Simulation summary

1. wurtzite AlN (P63mc), Ga on Al's site next to interstitial N, charge +1, spin 1, about Cs symmetry, nucleus: N with 1 N at 1.27 Å and 2 Al at 1.88 Å, part of the defect, 1.27 Å from the atom with the most spin: r²SCAN on HSE06 geometries e²Qq/h (¹⁴N) -1.49 MHz, net unpaired spin inside the atomic Voronoi polyhedron 0.767 electrons